Calculated properties

FeSnF4 in Cmmm
functional: PBE
E_form: -2.03 eV/atom

VBC in P-6m2
functional: PET-OMat-S (machine-learned potential)
E_form: -0.17 eV/atom